Simulation summary

α-CsPbBr3, +1% uniaxial strain along [110], other dimensions held
functional: PET-MAD-S 1.6 (machine-learned potential)
energy relative to the unstrained structure: 0.389 meV atom⁻¹
σ (uniaxial, tension positive): 0.303 GPa

orthorhombic SiS2 (Ibam, no. 72), -4.5% biaxial strain in the (010) plane
functional: PBEsol+D3
remark: doubtful: it relaxed to a cell whose proportions differ from the given one's by over 8%
energy relative to the unstrained structure: 19.78 meV atom⁻¹
mean in-plane normal stress in the tension-positive convention: -3.012 GPa

In4GaAs3Sb2 (Imm2), +0.75% biaxial strain in the (010) plane
functional: PET-OMat-S (machine-learned potential)
energy relative to the unstrained structure: 0.794 meV atom⁻¹
mean in-plane normal stress in the tension-positive convention: 0.692 GPa

V5S4 (I4/m, no. 87), +1% uniaxial strain along [001]
functional: PET-OMAD-S (machine-learned potential)
energy relative to the unstrained structure: 1.034 meV atom⁻¹
σ (uniaxial, tension positive): 2.411 GPa

ordered Mg1.75Cd0.25Si (P-43m, no. 215), +2.25% shear strain between [110] and [001]
functional: DFT-r2SCAN
energy relative to the unstrained structure: 1.485 meV atom⁻¹
σ_shear: 1.031 GPa

hexagonal HgO, +0.75% biaxial strain in the (10-10) plane
functional: r2SCAN+D3(BJ)
energy relative to the unstrained structure: 0.265 meV atom⁻¹
mean in-plane normal stress in the tension-positive convention: 0.508 GPa

Ba2PbZr3O9 (C2, no. 5), +3.6% biaxial strain in the (100) plane, other dimensions held
functional: DFT-PBEsol
energy relative to the unstrained structure: 34.61 meV atom⁻¹
mean in-plane normal stress in the tension-positive convention: 9.780 GPa

SrCoPdO6 (P-31m), +2% uniaxial strain along [0001], other dimensions held
functional: PET-OMat-S (machine-learned potential)
energy relative to the unstrained structure: 1.664 meV atom⁻¹
σ (uniaxial, tension positive): 2.095 GPa

ordered LaAu2ZnAl0.5Ga0.5 (C222, no. 21), +1.8% shear strain between [100] and [010]
functional: r2SCAN+SOC
energy relative to the unstrained structure: 0.745 meV atom⁻¹
σ_shear: 0.631 GPa

ZrTi2VC4 (C2/m, no. 12), -3.6% biaxial strain in the (001) plane
functional: DFT-PBEsol
energy relative to the unstrained structure: 53.19 meV atom⁻¹
mean in-plane normal stress in the tension-positive convention: -23.96 GPa

3R-CuAlO2, +2% uniaxial strain along [0001], other dimensions held
functional: DFT-r2SCAN
energy relative to the unstrained structure: 6.847 meV atom⁻¹
σ (uniaxial, tension positive): 11.25 GPa

W2TiS5Te (Cm), -1% biaxial strain in the (001) plane
functional: r2SCAN+D3(BJ)
energy relative to the unstrained structure: 1.640 meV atom⁻¹
mean in-plane normal stress in the tension-positive convention: -1.234 GPa

ordered MoTe1.75Se0.25 (Cm, no. 8), -3.6% biaxial strain in the (100) plane, other dimensions held
functional: r2SCAN+rVV10
energy relative to the unstrained structure: 37.46 meV atom⁻¹
mean in-plane normal stress in the tension-positive convention: -6.984 GPa

Cs2PtI6 (Fm-3m), +0.75% biaxial strain in the (111) plane
functional: DFT-PBEsol
energy relative to the unstrained structure: 0.298 meV atom⁻¹
mean in-plane normal stress in the tension-positive convention: 0.168 GPa

Zr2TiPd2Ni2As4 (Pm), +3% biaxial strain in the (001) plane, other dimensions held
functional: PET-OMat-S+D3(BJ) (machine-learned potential)
energy relative to the unstrained structure: 26.53 meV atom⁻¹
mean in-plane normal stress in the tension-positive convention: 8.092 GPa

Al5B2P2As5 (R3m, no. 160), +1% biaxial strain in the (0001) plane
functional: DFT-PBEsol
energy relative to the unstrained structure: 2.043 meV atom⁻¹
mean in-plane normal stress in the tension-positive convention: 1.664 GPa

rhombohedral CdSnO3, -2.4% uniaxial strain along [1-100]
functional: r2SCAN+D3(BJ)-ATM
energy relative to the unstrained structure: 4.232 meV atom⁻¹
σ (uniaxial, tension positive): -4.309 GPa

HfPdFeGa (I-4m2, no. 119), +1.2% shear strain between [001] and [110]
functional: PET-OMat-S (machine-learned potential)
energy relative to the unstrained structure: 0.464 meV atom⁻¹
σ_shear: 0.764 GPa

Pt4Ag3Sn (I4/mmm, no. 139), +2.4% biaxial strain in the (110) plane
functional: r2SCAN+rVV10
energy relative to the unstrained structure: 14.20 meV atom⁻¹
mean in-plane normal stress in the tension-positive convention: 5.667 GPa

TaWMo4CuIr (Pmm2, no. 25), +3% biaxial strain in the (010) plane, other dimensions held
functional: DFT-HSE06
energy relative to the unstrained structure: 49.77 meV atom⁻¹
mean in-plane normal stress in the tension-positive convention: 15.84 GPa

LiN3 (R-3m, no. 166), +1.12% shear strain between [0001] and [1-100]
functional: DFT-r2SCAN
energy relative to the unstrained structure: -0.082 meV atom⁻¹
σ_shear: -0.210 GPa

Sc2Cu2Ga (P4/mbm, no. 127), -1.2% uniaxial strain along [110]
functional: PET-OMat-S (machine-learned potential)
energy relative to the unstrained structure: 0.804 meV atom⁻¹
σ (uniaxial, tension positive): -1.224 GPa

CuAl2-type FeGe2, +1.5% shear strain between [110] and [001]
functional: MACE-MPA-0 (machine-learned potential)
energy relative to the unstrained structure: 0.377 meV atom⁻¹
σ_shear: 0.548 GPa

ordered Sn0.5Ge0.5SSe (Cm, no. 8), -1% biaxial strain in the (100) plane
functional: rev-vdW-DF2
energy relative to the unstrained structure: 2.123 meV atom⁻¹
mean in-plane normal stress in the tension-positive convention: -1.445 GPa

36H-SiC (P3m1), +1% biaxial strain in the (0001) plane
functional: Vashishta (force field)
energy relative to the unstrained structure: 2.842 meV atom⁻¹
mean in-plane normal stress in the tension-positive convention: 4.327 GPa

wurtzite MnTe, +1% biaxial strain in the (10-10) plane
functional: SevenNet-0 (machine-learned potential)
remark: not the ground state
energy relative to the unstrained structure: 0.761 meV atom⁻¹
mean in-plane normal stress in the tension-positive convention: 0.378 GPa

K2TeBrCl5 (I4mm, no. 107), -1.2% uniaxial strain along [100]
functional: PET-OMat-S (machine-learned potential)
energy relative to the unstrained structure: 0.235 meV atom⁻¹
σ (uniaxial, tension positive): -0.186 GPa

HfFeAl5 (P4/mmm, no. 123), -3.6% biaxial strain in the (110) plane, other dimensions held
functional: DFT-PBEsol
energy relative to the unstrained structure: 41.52 meV atom⁻¹
mean in-plane normal stress in the tension-positive convention: -12.56 GPa

Sn4Ge2Se3Te3 (P2/m, no. 10), +1% biaxial strain in the (001) plane, other dimensions held
functional: DFT-PBEsol
energy relative to the unstrained structure: 1.822 meV atom⁻¹
mean in-plane normal stress in the tension-positive convention: 1.141 GPa

Fe4Co2PdNi (P4mm, no. 99), -2% uniaxial strain along [110]
functional: MACE-MPA-0 (machine-learned potential)
energy relative to the unstrained structure: 1.307 meV atom⁻¹
σ (uniaxial, tension positive): -1.543 GPa

UMn2Ge2 (I4/mmm), +2.4% biaxial strain in the (001) plane
functional: HISS
remark: doubtful
energy relative to the unstrained structure: 8.915 meV atom⁻¹
mean in-plane normal stress in the tension-positive convention: 3.115 GPa

InGa3Al2N6 (C222), -3% biaxial strain in the (001) plane
functional: DFT-PBEsol
energy relative to the unstrained structure: 16.85 meV atom⁻¹
mean in-plane normal stress in the tension-positive convention: -8.002 GPa